Computed values

When one impact of a neutral 15 eV He atom on bare W(100) (incident along the normal, on a line that passes 0.46 Å from W at the top and 1.80 Å from W 1.5 Å below the top, slab at 0 K, depths below the host's highest atom, negative above it) is calculated with r²SCAN molecular dynamics (remark: one trajectory, not a mean), the instantaneous penetration depth of the projectile at 0.5 fs is -3.47 Å, the instantaneous penetration depth of the projectile at 2.9 fs is -2.82 Å, the instantaneous penetration depth of the projectile at 5.3 fs is -2.17 Å, the instantaneous penetration depth of the projectile at 7.8 fs is -1.52 Å, the instantaneous penetration depth of the projectile at 10.5 fs is -1.00 Å and the instantaneous penetration depth of the projectile at 11.9 fs is -1.02 Å.

When an O atom (bonded to 1 In and 3 Zn; 2.90 Å from the defect) at an O vacancy holding one H (charge -1; as H on metal; the missing O was bonded to 4 Zn; nearest metals Zn at 1.8 Å, Zn at 1.9 Å, Zn at 2.1 Å, Zn at 2.7 Å and Zn at 3.1 Å) in amorphous indium zinc oxide with an atomic In:Zn ratio of 1:5 is calculated with LAK on r²SCAN geometries (remark: such values missed their lab check; a learned potential made the glass; it may ionize in a larger cell; metals trap two of the electrons, and in HSE06 such forms are almost never as stable as charge +1), the electric quadrupole coupling constant C_Q of the O-17 nucleus is 2.49 MHz.

When Al on N's site (2.6 Å into the amorphous HfO2 from the electrode's outer plane; nearest its centre are Al at 0.0 Å, O at 1.8 Å and O at 1.9 Å) in a stack of TiN(001)–amorphous HfO₂–TiN(001) junction is calculated with PBEsol on r²SCAN geometries (remark: atoms' shifts narrowly missed their lab check; one small model of the interface; the stack has a lower, rebuilt form; includes a wider rearrangement of the stack; atoms move off their sites), the defect-induced chemical shift of the titanium 2p binding energy (initial state, one atom, lower-valued of 2 environments at 3.5 Å from the defect centre) is -0.40 eV, the initial-state Ti 2p BE shift due to the defect for the atom with the higher of 2 distinct values 3.5 Å from its center is -0.26 eV, the initial-state O 1s binding energy shift due to the defect, for a single atom 3.5 Å from the defect centre is 0.12 eV and the initial-state Hf 4f binding energy shift due to the defect, for a single atom 3.5 Å from the defect centre is 0.74 eV.

When hydroxylated α-Al₂O₃(0001) (15.3 bridging OH per nm²) with adsorbed AsH₃ (intact molecule, surface coverage 0.73 nm^-2) is calculated with RPBE-D3//r²SCAN+rVV10 (remark: not checked against measurements), the electronic adsorption energy ΔE_ads, exothermic negative is -0.34 eV.

We ran DFT (PBEsol) on rutile-type TiO₂ with 1 Ca on the Ti sublattice and 2 F on the O sublattice per 16-formula-unit cell (lowest-energy configuration found, relaxed to zero stress, space group P1, ideal rutile axes with a ≤ b, single domain at 0 K and constant strain) (remark: the same calculation in r2SCAN+rVV10 missed its lab check; the rutile cell can't hold a distortion that may lower it; undoped rutile TiO2 comes out much too soft) and found that its ⟨εs⟩ is 216, its static relative permittivity along the a axis is 147, its static dielectric constant along b is 160 and its static dielectric constant along c is 341.

When (Zn, Nb)-codoped GaN in the rocksalt structure (33.3% and 16.7% of cation sites, respectively) (zero stress, one Ga₂₄Zn₁₆Nb₈N₄₈ special quasirandom structure (SQS)) is calculated with r²SCAN+rVV10, the effective coordination number of N is 5.5 and the mean bond length around N is 2.127 Å.

We ran LC-ωPBE-D3(BJ)/SMD//B3LYP-D4 with no outer waters on the aqueous conversion of [Ga(C6H5O2)(H2O)4]²⁺ (octahedral, singlet, ligand bound by 1 phenolic O and 1 phenolic OH, protonated at coordinated phenolic O) to [Ga(C6H5O2)(H2O)5]²⁺ (octahedral, singlet, ligand bound by 1 phenolic O, protonated at phenolic O) (balanced by liquid water; ligand, in any protonation state: catecholate) (remark: not checked against measurements) and found that its Gibbs energy change under standard-state conditions at 25 °C is 9.4 kJ/mol.

When SiMe2(NMe2)2 adsorbed on a free monolayer of MoS2, with one top S in 16 missing (intact molecule, surface coverage 0.72 nm^-2) is calculated with ωB97M-V//r²SCAN+rVV10 (remark: not checked against measurements), the electronic adsorption energy ΔE_ads, exothermic negative is -0.76 eV.

When a 2-atom Pd cluster on Ru(0001), with a full layer of H in fcc hollows (lowest-energy configuration found, surface reaction allowed) is calculated with r²SCAN+rVV10 (remark: this method missed its lab check; it reacts with the surface, and a lower structure may well be missing), the energy per atom to break the cluster up completely into isolated adatoms on the surface is 0.35 eV and the average energy per atom needed to remove all atoms of the cluster from the surface to vacuum as free atoms is 3.75 eV.

We ran ωB97X-D3(BJ) on an intermediate of the gas-phase silylation Ir(acac)(cod) + SiH4 → Ir(SiH3)(cod) + Hacac (singlet, whose only reacting bonds are the old Ir-O and the new Ir-Si; Hacac: acetylacetone (enol), acac: acetylacetonate, cod: 1,5-cyclooctadiene) and found that its Ir–O distance (bond broken in the reaction) is 2.07 Å, its Ir–O Mayer BO (bond cleaved in the reaction) is 0.77, its H–Si distance (bond broken in the reaction) is 2.40 Å, its H–Si Mayer BO (bond cleaved in the reaction) is 0.13, its Ir–Si separation for the bond created by the reaction is 2.35 Å and its MBO(Ir–Si) for the bond formed during the reaction is 0.97.

We ran r2SCAN meta-GGA on Ge:In (Fd-3m, [In] = 8.1×10²⁰ cm⁻³, 1.85% of Ge sites) (periodically repeated neutral dopants, lattice constants fixed at the undoped r2SCAN values, no SOC, L-point conduction band edge) (remark: the same calculation in HSE06 missed its lab check) and found that its energy upshift ΔE of the fundamental absorption edge is 0.567 eV, its optical (conductivity) effective mass of holes is 0.295 m_0 and its unscreened Drude plasma energy is 1.95 eV.

We ran ωB97M-V//PBE0-D3(BJ) on gaseous MnF2 and found that its ground-state spin multiplicity (2S+1) is 6.

When vacancy-compensated Mg-doped wurtzite GaN (Mg on 18.8% of cation sites, vacancies on 6.25% of N sites) (zero stress, one Ga₃₉Mg₉N₄₅ special quasirandom structure (SQS)) is calculated with r2SCAN meta-GGA (remark: not checked against measurements), the lattice parameter a is 3.243 Å and the lattice parameter c is 5.227 Å.

We ran PBE0-D3(BJ) on gaseous NbMe5 and found that its r_min(Nb–C), centre to ligand is 2.141 Å, its largest Nb-C separation between central Nb and a ligand C is 2.163 Å, its IAO atomic charge at the Nb centre is 1.47 e and its QTAIM charge on the central Nb is 2.15 e.

We ran r²SCAN + Landauer transport on Ta at the symmetric Σ11 (113)[11̄0] tilt GB in face-centered cubic Rh (solute in place of Rh, solute density per area 2.78 nm⁻²) (remark: this method missed its lab check on pure metals' clean boundaries; the solute hardly binds there; the solute's site lies off the boundary plane; may not be converged) and found that its solute-induced increase in specific grain boundary resistance is 0.11 fΩ m², its specific resistance (resistance × area) is 0.304 fΩ m², its mean electron reflection probability is 41.8 % and its ballistic Landauer conductance per unit area is 1.375 ×10¹⁵ S/m².

We ran harmonic transition-state theory on RPBE//rev-vdW-DF2 on the reaction TiHCpCl2* + H* → TiCpCl2* + H2* on Al-terminated γ-TiAl(110) (remark: may include the slab's own magnetism; only an estimate, as no saddle converged) and found that its common logarithm of the rate constant of the forward reaction in s⁻¹ per site, at 200 °C and unit coverages is 2.5, its common logarithm of the rate constant of the forward reaction in s⁻¹ per site, at 300 °C and unit coverages is 4.3, its common logarithm of the rate constant of the forward reaction in s⁻¹ per site, at 400 °C and unit coverages is 5.7 and its log10 of the reverse rate constant in s⁻¹ at 300 °C, per site at unit coverages is 6.0.

We ran ωB97M-V//r²SCAN+rVV10 on the reaction La(C2H5)* + F* + C2H6(g) → La(C2H5)2* + HF(g) at a top La atom (originally bonded to 9 F) on (0001) LaF₃ surface (A = 1.33 nm² per surface cell) (remark: not checked against measurements; a state may be metastable) and found that its reaction energy of the ligand's uptake is 3.04 eV.

When a Si atom (bonded to 4 I) of intact adsorbed SiI4 on bare NiAl(110) (coverage 1.08 per nm²) is calculated with r²SCAN on r²SCAN+rVV10 geometries (remark: at best metastable, as a reacted form is lower; a charge-transfer final state, so the main line may lie higher), the final-state Bader charge of Si, including the core-hole charge is 0.37 e and the number of electrons gained by the adsorbate on core-hole formation from Bader analysis, which overestimates the charge transfer is 1.09.

When Ru at an interstitial site (Ruᵢ) in 2H-tungsten disulphide is calculated with r²SCAN+rVV10 with HSE06 band edges (remark: a lower state may be missing), the no-phonon line energy for hole trapping by the defect in charge state -1 is 0.83 eV, the relaxation energy for hole capture in charge state -1 is 0.11 eV, the average phonon energy for hole capture in charge state -1 is 44 meV, the lower bound on the electron–phonon coupling strength (Huang–Rhys S) for hole capture at defect charge -1 is 2.4, the crossing-point barrier for nonradiative multiphonon hole capture by the center in charge state -1 is 1.24 eV and the FWHM at room temperature of the luminescence from hole capture by a centre of charge -1 is 0.19 eV.

When the gas-phase reaction Ru(CH2CHCH2)2(cod) → Ru(cod) + CH2CHCH2CH2CHCH2 (cod: 1,5-cyclooctadiene) is calculated with r²SCAN+rVV10//PBE0-D3(BJ) (remark: the same calculation in ωB97M-V missed its lab check on main-group barriers; the saddle lies below the separated products), the ΔH‡ at 298 K for one step is 243.8 kJ/mol.

When the gas-phase dissociative ionization e⁻ + InBrI → InBr⁺ + I + 2 e⁻ is calculated with CCSD(T)//ωB97X-D3(BJ) (remark: not checked against measurements), the reaction threshold energy from thermochemistry at 0 K is 10.05 eV.

When the third transition state in the aqueous cleavage of the Si-N bond of Si(NH2)3-NHSiH3 (a cluster model of silicon nitride) by HF with H3PO4 (3 further explicit waters, etchant at 1 mol/L, its parts already together, associative path; at this point: Si-O forms) is calculated with ωB97M-V/SMD//B3LYP-D4, the Wiberg bond index (WBI) for the Si-N bond to the departing group is 0.81, the partial charge on the central Si from IAO population analysis is 1.79 e, the leaving N atom charge (IAO) is -1.16 e and the bond order (Wiberg) of the nascent Si–O bond is 0.10.

When a C atom (bonded to O and Mo; one of 3 alike) of intact adsorbed Mo(CO)6 on uncovered (0001) face of cobalt (θ = 1.19 nm⁻²) is calculated with r²SCAN on r²SCAN+rVV10 geometries (remark: at best metastable, as a reacted form is lower), the C Bader charge (ground state) is 0.91 e, the final-state Bader charge of C, including the core-hole charge is 0.25 e, the m_spin at the C site (ground state) is 0.00 μ_B, the local spin moment of C in the presence of the core hole is -0.19 μ_B, the number of electrons gained by the adsorbate on core-hole formation from Bader analysis, which overestimates the charge transfer is 0.93 and the range of initial-state C 1s core-level shifts among like atoms (max − min) is 0.10 eV.

When an O atom (bonded to 2 In and 1 Zn; 3.53 Å from the defect) at an O vacancy (charge 0; the missing O was bonded to 1 In, 1 Ga and 2 Zn; nearest metals Zn at 1.7 Å, Ga at 1.8 Å, Zn at 2.3 Å, In at 2.4 Å and Zn at 2.9 Å) in amorphous InGaZnO4 (cooled at 3 K/ps) is calculated with HSE06 on r²SCAN geometries (remark: such values missed their lab check; a learned potential made the glass), the electric quadrupole coupling constant C_Q of the O-17 nucleus is 4.35 MHz.

When a F–N defect pair (F_{O}–N_{O}) in monoclinic zirconium dioxide (O site (3 × Zr, 2.05–2.16 Å) + O site (4 × Zr, 2.15–2.27 Å), q = 0) is calculated with r2SCAN meta-GGA, the average Bader charge of 2 Zr atoms 1.8 Å from the defect center is 2.61 e, the Bader charge of one O atom 2.7 Å from the defect center (lower value of the 2 types at that distance) is -1.36 e, the Bader charge on a single O atom at 2.7 Å from the defect centre, the higher of 2 distinct values there is -1.30 e, the net Bader charge of one zirconium atom located 2.8 Å from the centre of the defect is 2.63 e, the net Bader charge of one oxygen atom located 2.8 Å from the centre of the defect is -1.35 e and the net Bader charge of one oxygen atom located 2.9 Å from the centre of the defect is -1.35 e.

We ran HSE06 hybrid DFT on a C–F defect pair (C_{Si}–F_{C}) in 4H-silicon carbide (minimum-energy configuration at every charge state) (remark: not checked against measurements) and found that its hydrostatic strain-induced shift in formation energy for charge state q = 0 at ΔV/V = -1.5% is -62 meV, its hydrostatic strain-induced shift in formation energy for charge state q = 0 at ΔV/V = +1.5% is 52 meV, its change in defect formation energy at -2% biaxial strain in the (001) plane for charge state 0 is -421 meV, its change in defect formation energy at +2% biaxial strain in the (001) plane for charge state 0 is 239 meV, its formation enthalpy change of the defect in charge state 0 with uniaxial loading along [100] to -1% strain, preferred orientation is -266 meV and its formation enthalpy change of the defect in charge state 0 with uniaxial loading along [100] to +1% strain, preferred orientation is -38 meV.

When a neutral Li atom interacting with a neutral O atom in vacuum (pair potential normalized to the Coulomb repulsion of the bare nuclei, lowest electronic state obtained) is calculated with scalar-relativistic r²SCAN (remark: not checked against measurements), the Coulomb screening factor for atoms 1.2 Å apart is -0.00449 and the Coulomb screening factor for atoms 1.3 Å apart is -0.00919.

When an In atom (bonded to 6 O; 2.57 Å from the defect) at interstitial H (charge -1; as a hydroxyl; nearest metals In at 2.6 Å, In at 2.6 Å, Zn at 2.7 Å, In at 2.7 Å and In at 2.9 Å) in amorphous indium zinc oxide with an atomic In:Zn ratio of 1:1 is calculated with HSE06 on r²SCAN geometries (remark: such values missed their lab check, which had only other elements; a learned potential made the glass; it may ionize in a larger cell; metals trap two of the electrons, and in HSE06 such forms are almost never as stable as charge +1), the ¹¹⁵In nuclear quadrupole coupling constant (C_Q) is 263 MHz.

We ran r²SCAN-D4//rev-vdW-DF2 on gaseous In2Br6 in the saturated vapor over solid InBr3 (layer lattice, sp. gr. C2/m, primitive-cell Z = 2) (remark: the same calculation in rev-vdW-DF2 missed its lab check on differences between like compounds; melting and decomposition are ignored; the volume may be wrong, to judge by measurements) and found that its mole fraction at the temperature giving a vapor pressure of 1 Torr is 0.73.

We ran PBE0-D3(BJ)//ωB97X-D3(BJ) on electron-impact ion-pair formation from gas-phase H₂S giving SH⁺ and H⁻ (remark: not checked against measurements) and found that its reaction threshold energy from thermochemistry at 0 K is 13.52 eV.

We ran r2SCAN meta-GGA on an In atom (bonded to 6 O; 3.89 Å from the defect) at interstitial H (charge -1; as H on metal; nearest metals In at 1.8 Å, In at 1.9 Å, Ga at 2.7 Å, Ga at 3.2 Å and In at 3.4 Å) in amorphous multicomponent oxide with In, Ga and Zn cations in a mole ratio of 2:2:1 (remark: not checked against measurements; a learned potential made the glass; usually not the lowest form at this charge; without the cell's charged background, about 0.2 eV higher per unit of positive charge; with the core hole its sign may differ) and found that its initial-state ΔBE(In 1s) vs. the In mean in the defect-free film is -0.40 eV and its initial-state ΔBE(In 1s) vs. the same atom without the defect is -0.02 eV.

We ran r²SCAN-D4//ωB97X-D3(BJ) on the dissociation of an isolated AsOCl₃ molecule into AsCl₃ and O⁻ upon capture of a free electron (remark: not checked against measurements) and found that its reaction threshold energy from thermochemistry at 0 K is 1.58 eV.